Computed values

SiO2 on Si3N4 (model 2), N atom (bonded to 3 Si at 1.71 to 1.73 Å; 1.7 Å from the defect's centre; 6.2 Å into the amorphous Si3N4 from the interface) at a Si dangling bond (backed by three N) (charge -1; 5.4 Å into the amorphous Si3N4 from the interface) in a stack
functional: PBEsol ΔSCF on HSE06 geometries
remark: atoms' shifts narrowly missed their lab check; one small model of the interface; the defect has rebonded away from its first site
N 1s CLS, screening part (ref. mean line inside defect-free a-Si₃N₄): 0.06 eV